DFT results

We ran HSE06 on monoclinic ordered AgAl0.5Ga0.5Te2 [No. 4] and found that its energy relative to the composition-weighted average of AgGaTe2 and AgAlTe2 in their P21/c forms is 0.992 meV per atom.